Computed values

[one-shot HSE06 on r2SCAN+rVV10 orbitals and geometries] a free-standing (111) film of 5 cation layers cut from monoclinic (P21/c) Hf0.5Zr0.5O2, Hf and Zr in alternate planes, with 4 × (O replaced by NH) on each face per 49 Å² cell (remark: not checked against measurements; sensitive to the arrangement of H): ΔIP vs. bare film (bulk VBM reference, mean of both surfaces) = -1.63 eV
[r2SCAN+rVV10] Cl-covered Ge(111) with one adatom bound to each topmost Ge, etch step (*Ge)3GeCl + NH3(g) → (*Ge)3Ge(NH2) + HCl(g) (NH3 replacing Cl), 1.25 nm² cell (remark: other bonds change too): new Ge-N bond length in the product = 1.83 angstrom
[hybrid DFT (HSE06)] V_O–H complex near the a-HfO2/a-Al2O3 interface, 0.1 Å into the amorphous Al2O3 from interface 1 (remark: one site in one model): total spin magnetic moment (q = 0) = 1 μB, length of the shortest bond formed by the H atom, with Al, charge state 0 = 1.651 angstrom, Q(H) from IAO analysis, charge state 0 = -0.27 e, maximum Hirshfeld spin moment on a single atom (Hf), charge state 0 = 0.42 μB
[optB88-vdW//rev-vdW-DF2] the reaction Al(CH3)3Cl* → Al(CH3)2Cl* + CH3* on Al/Co-terminated CoAl(110) (remark: the same calculation in rev-vdW-DF2 missed its lab check; no saddle, as the path falls straight to the products; further bonds break past the saddle): proposed-path barrier height above the adsorbed initial state = 0.42 eV
[DFT (r2SCAN)] amorphous InGaZnO4 of low density (5.24 g/cm³), Zn atom (bonded to 4 O; 2.53 Å from the defect) at interstitial H (charge +1; as a hydroxyl; nearest metals Ga at 2.4 Å, Zn at 2.5 Å, Ga at 2.7 Å, Ga at 3.4 Å and Zn at 3.5 Å) (remark: not checked against measurements; a learned potential made the glass; without the cell's charged background, about 0.2 eV higher per unit of positive charge; with the core hole its sign may differ): Zn 1s binding energy shift in the initial-state approximation, relative to the Zn mean in the pristine film = 0.21 eV, initial-state contribution to the Zn 1s binding energy shift, referenced to the same atom with no defect present = 0.01 eV
[CCSD(T)//ωB97X-D3(BJ)] the gas-phase dissociation VO(OiPr) → VO + OiPr (remark: not checked against measurements; some of this molecule's thresholds have a large triples correction): D_0 = 4.22 eV
[DFT (r2SCAN)] amorphous indium-gallium oxide (1:5 In:Ga), Ga atom (bonded to 6 O; 3.71 Å from the defect) at an O vacancy (charge +2; the missing O was bonded to 2 In and 2 Ga; nearest metals Ga at 2.0 Å, In at 2.4 Å, In at 3.0 Å, Ga at 3.1 Å and In at 3.3 Å) (remark: such values missed their lab check; a learned potential made the glass; includes a lasting rearrangement of the glass): nuclear quadrupole coupling constant C_Q of ⁷¹Ga = -12.4 MHz, asymmetry parameter η of the electric field gradient tensor = 0.47
[r2SCAN-D4//ωB97X-D3(BJ)] gas-phase ion-pair formation e⁻ + TeCl(OMe) → TeCl⁻ + OCH3⁺ (rearranged) + e⁻ (remark: not checked against measurements): thermochemical onset at 0 K = 7.25 eV
[r2SCAN ΔSCF on r2SCAN+rVV10 geometries] bare Ir(111) surface, surface Ir atom (bonded to 9 Ir, and to C and Al of the adsorbate; 0.2 Å above the adsorbate-free surface's top heavy atom; one of 2 alike) beside intact adsorbed AlEt3, coverage 0.98 per nm² (remark: its lab check passed, but had no case like this; partly dissociated, with a bond stretched by over 18%): Fermi-referenced Ir 4f7/2 XPS binding energy calibrated to a single measured peak = 60.58 eV, Ir 4f7/2 binding energy shift relative to the substrate peak = -0.23 eV, ΔBE_initial(Ir 4f7/2) vs. substrate peak = -0.43 eV, final-state (screening) contribution to the Ir 4f7/2 binding energy shift from the substrate line = 0.20 eV
[ωB97M-V//r2SCAN+rVV10] unmodified (10-10) surface of B4-type (wurtzite) ZnO, reaction Zn* + 2 HCl(g) + DME(g) → Zn vacancy holding 2 H + ZnCl2(DME)(g) (DME = 1,2-dimethoxyethane) at a top Zn atom (originally bonded to 3 O), 1.34 nm² cell (remark: not checked against measurements): overall ΔE per removed atom = -2.39 eV
[r2SCAN+rVV10] substrate-free HfO2 film 8 cation layers thick, cut parallel to the (110) plane of the cubic Fm-3m crystal, with 2 H2O taken up on each face per 36 Å² cell (remark: not checked against measurements; the film left that phase as it relaxed, and what it became depends on the search): mean Bader charge of the cations in cation layer 1, counted inward from the surface and averaged over the two faces = 2.64 e, mean Bader charge of the cations in cation layer 2, counted inward from the surface and averaged over the two faces = 2.66 e, mean Bader charge of the cations in cation layer 3, counted inward from the surface and averaged over the two faces = 2.66 e, mean Bader charge of the cations in cation layer 4, counted inward from the surface and averaged over the two faces = 2.66 e
[DFT (r2SCAN)] H interstitial in amorphous In-Zn-O (In:Zn = 5:1) (remark: a learned potential made the glass; not checked against measurements; leaves out levels buried in the valence band; some of its traps are shallow in r2SCAN, and may ionise in a larger cell): standard deviation over sites of the filled Kohn-Sham defect level (charge -1, as a hydroxyl beside two trapped electrons) = 0.22 eV
[LAK on r2SCAN geometries] amorphous indium-zinc oxide (1:3 In:Zn), In atom (bonded to 5 O; 1.98 Å from the defect) at an O vacancy (charge 0; the missing O was bonded to 1 In and 3 Zn; nearest metals Zn at 1.4 Å, Zn at 1.8 Å, In at 2.0 Å, Zn at 2.5 Å and Zn at 3.1 Å) (remark: such values missed their lab check, which had only other elements; a learned potential made the glass; the structure isn't a minimum in HSE06; the sign means little, as η is near 1): ¹¹⁵In NQCC (C_Q) = -180 MHz
[HSE06 (partly with r2SCAN force constants) + T-matrix and Boltzmann transport] GaAs (gallium(III) arsenide), point defect Co_Ga, charge -1, 3 unpaired electrons, no free-carrier scattering, 1e20 defects/cm³ (remark: the same calculation in r2SCAN missed its lab check on dopants that give free carriers; the defect's scattering is probably a little low; leaves out scattering by the defect's spin or reorientation; the change in the bonds probably reaches beyond the atoms calculated): kL (T = 300 K, boundary scattering length 20 nm) = 7.07 W/(m·K), kL (T = 300 K, boundary scattering length 100 nm) = 15.8 W/(m·K), kL (T = 300 K, boundary scattering length 1000 nm) = 29.3 W/(m·K)
[r2SCAN-D4//PBE0-D3(BJ)] gas-phase reaction W(CO)5(PH3) → W(CO)4(PH3) + CO (remark: this method missed its lab check): bond-breaking enthalpy at 298 K = 203.3 kJ mol⁻¹
[PBE0-D3(BJ)] gas-phase reaction IrCl(CO)2 + NH3 → Ir(NH2)(CO)2 + HCl (remark: not checked against measurements; the saddle lies below the separated products; a lower saddle may have been missed; the barrier from the reactants' complex may be much higher): one-step enthalpic barrier at 298 K, measured from the isolated reactants = 43.9 kJ mol⁻¹, ΔS_act at 298 K, 1 bar (one step, reactants at infinite separation) = -148 J/(mol K)
[harmonic transition-state theory on RPBE//rev-vdW-DF2] cleavage reaction N2H4(a) → 2 NH2(a) on the NH-covered Ru(0001) facet (9.8 NH per square nanometre), 1.02 nm² cell (remark: the barrier may be too high, as the path starts above the reactants' lowest state; the layer rearranges into a higher form than its reference, and a lower one may exist; any barrier to entering the layer is left out): log10 of the reactive sticking coefficient at 300 °C, neglecting site blocking by the layer = -13.2
[LAK on r2SCAN geometries] a-Ga2O3, Ga atom (bonded to 5 O; 3.21 Å from the defect) at interstitial H (charge -1; as a hydroxyl; nearest metals Ga at 2.3 Å, Ga at 2.5 Å, Ga at 2.6 Å, Ga at 2.9 Å and Ga at 3.2 Å) (remark: such values missed their lab check; a learned potential made the glass; metals trap two of the electrons, and in HSE06 such forms are almost never as stable as charge +1; includes a lasting rearrangement of the glass): nuclear quadrupole coupling constant C_Q of ⁷¹Ga = 21.3 MHz
[HSE06 on r2SCAN geometries] amorphous In-Zn oxide (In:Zn = 2:1), O atom (neighbours In at 2.17 Å (which has 6 O), In at 2.20 Å (3 O), In at 2.23 Å (6 O), In at 2.34 Å (6 O); 3.5 Å from the defect) at an O vacancy (charge 0; the missing O was bonded to 3 In; nearest metals In at 1.7 Å, In at 1.8 Å, In at 2.8 Å, In at 3.3 Å and In at 3.7 Å) (remark: such values missed their lab check; a learned potential made the glass): C_Q(¹⁷O) = -2.76 MHz, asymmetry parameter η of the electric field gradient tensor = 0.74
[scalar-relativistic r2SCAN] isolated neutral Ni–Rh atom pair, lowest electronic state found, spin-unrestricted: expectation value of S² at a separation of 0.7 Å = 3.75, expectation value of S² at a separation of 0.8 Å = 3.76, expectation value of S² at a separation of 0.9 Å = 3.76, expectation value of S² at a separation of 1 Å = 3.76, expectation value of S² at a separation of 1.1 Å = 3.76, expectation value of S² at a separation of 1.2 Å = 0.82
[ωB97M-V/C-PCM//B3LYP-D4] acid hydrolysis of the Si–Si bond in the silicon cluster model SiH2(SiH3)-SiH3 by H3O⁺ in aqueous solution, 3 further explicit waters, etchant at 1 mol/L, direct path with no adduct (remark: this method missed its lab check; probably too high, as the hydronium must stay beside the bond): Δ‡G at 25 °C (greatest increase from the reactants or any preceding local minimum) = 185.3 kJ mol⁻¹, decadic logarithm of the Eyring–Polanyi rate per bond in s⁻¹ at 25 °C with etchant at 1 mol dm⁻³ = -19.7
[r2SCAN+rVV10] pristine W(110), tetraisopropoxohafnium adsorbed on a full inhibitor layer of aniline (bound by aniline → C6H6N* + ½ H2; 2.0 per nm²), 1.48 nm² cell (remark: not checked against measurements): adsorption energy for molecular (undissociated) adsorption, negative if favourable = -2.08 eV
[r2SCAN+rVV10] H/GaN(0001), with the reaction site excluded from the H coverage, reaction AlCl3(g) + NH2* → NH(AlCl2)* + HCl(g) (exchange with a surface group; the two bonds swap partners) at a surface Ga atom, H on three top atoms in four, a neighbouring Ga bears H, 1.05 nm² cell (remark: the surface rearranged as it relaxed): ZPE correction to the adsorption energy of the unreacted adsorbed state = 0.04 eV, change in zero-point energy from the separated reactants to the separated products = -0.16 eV
[PBEsol ΔSCF on r2SCAN+rVV10 geometries] bare Cu(111) surface, O atom (bonded to H and O, and to Cu of the surface) of intact adsorbed H2O2, coverage 1.14 per nm² (remark: not checked against measurements; at best metastable, as a reacted form is lower): O 1s core-electron binding energy shift (ΔCEBE) relative to O bonded to H and O in the free H2O2 molecule, corrected by adding the adsorbate-free surface's work function = -3.04 eV
[transition-state theory on HSE06-D3(BJ)//r2SCAN+rVV10] α-cristobalite SiO2(101) terminated by 4.9 non-geminal single silanol groups per nm², reaction O-SiMe2(NMe2)* + O3 → O-SiMe2(NMeCH2-OOOH)* (oxidant's insertion; following O-H* + SiMe2(NMe2)2 → O-SiMe2(NMe2)* + HNMe2; the grafted Si is bonded to one O of the surface), 1.63 nm² cell (remark: not checked against measurements; a lower path may exist; one determinant describes ozone poorly): log10 of the number of barrier crossings per second per free site from the gas at 1 Torr, 100 °C = 2.2, log10 of the number of barrier crossings per second per free site from the gas at 1 Torr, 200 °C = 2.1, log10 of the number of barrier crossings per second per free site from the gas at 1 Torr, 300 °C = 2.0, log10 of the number of barrier crossings per second per free site from the gas at 1 Torr, 400 °C = 2.0
[transition-state theory on rev-vdW-DF2//r2SCAN+rVV10 (no better than guessing on published processes)] pristine Co(0001) against a methylated amorphous SiO2 model of SiOCH bearing 2.8 Si-CH3 and 1.4 OH groups per nm², initial uptake of bis(ethylcyclopentadienyl)ruthenium after the inhibitor aniline (100 Pa; a layer with a one-molecule gap in each cell wherever it stays), precursor at 10 Pa (remark: this method missed its lab check on sticking probabilities; first steps on ideal surfaces, not a film's selectivity; one patch of a glass that a learned potential made; the slab may have a lower form; this approach missed its lab check on selectivity; uptake on Co(0001) may be too high; uptake on SiOCH is rough): log10 uptake rate on Co(0001) minus log10 uptake rate on SiOCH at 250 °C = 17.7, log10 uptake rate on Co(0001) minus log10 uptake rate on SiOCH at 350 °C = 14.6
[DFT (r2SCAN)] O interstitial in amorphous Ga-Zn-O (Ga:Zn = 5:1), at a site where it rests at charge 0 as a peroxide ion, with O bonded to Ga at 2.00 Å, Zn at 2.32 Å, and O bonded to Ga at 1.89 Å, Ga at 1.93 Å (remark: a learned potential made the glass; not checked against measurements, and a related check on crystals missed; a single hole may be bound too weakly; one site in one model): effective correlation energy U = -0.64 eV
[r2SCAN+rVV10//rev-vdW-DF2] reaction ZrCl2* + H* → ZrCl* + HCl* on Si-terminated ZrSi2(021) (axes c < a < b) (remark: this method puts whole depositions too far uphill): ΔEr (each adsorbed species calculated separately) = 2.22 eV
[ωB97M-V/C-PCM//B3LYP-D4] aqueous Ti-O scission with the HF/H3O⁺ pair as the etchant (Ti(OH)2F-OTi(OH)3 cluster for TiO2), 3 further explicit waters, etchant at 1 mol/L, its parts already together, a path on which the metal first binds the new group (remark: this method missed its lab check; the vibrations don't confirm a saddle; includes the metal's uptake of water; the metal may hold too few waters; forms with a further bridge, which can be much lower, were left out): Gibbs activation energy ΔG‡ of TS1 measured from the separate reactants (2 H transfers with formation of the Ti-F bond, 25 °C) = 36.8 kJ mol⁻¹
[ωB97M-V without VV10//ωB97X-D3(BJ)] gaseous IrH3, name: iridium trihydride: dipole moment = 2.28 D
[ωB97M-V//r2SCAN+rVV10] ScF3(100) at its fivefold site, reaction ScBr* + 2 F* → Sc vacancy + ScF2Br(g) at a top Sc atom (originally bonded to 5 F), 1.62 nm² cell (remark: not checked against measurements; the vacancy's form may be peculiar to r2SCAN+rVV10): energy change on desorption of the etch product = 5.61 eV
[HSE06-D3(BJ)//r2SCAN+rVV10 with a ωB97M-V cluster correction] dimerized Si(100)-(2×1) with one terminal Si-H bond per dimer atom, etch step (*Si)2(*SiH)SiF + HF(g) + H2O(g) → (*Si)(*SiH)SiF2 + *SiH + H2O(g) (HF breaking the Si-Si back bond, with H2O as the proton's relay; biaxially strained by +2%), 1.23 nm² cell (remark: not checked against measurements): coadsorption energy E_coads of both reactant molecules (negative = bound) = -0.85 eV, energy of the separated products relative to the separated reactants = -0.96 eV, reaction energy ΔEr (free reactants to adsorbed products, desorption excluded) = -1.32 eV, desorption energy of the gas-phase product = 0.37 eV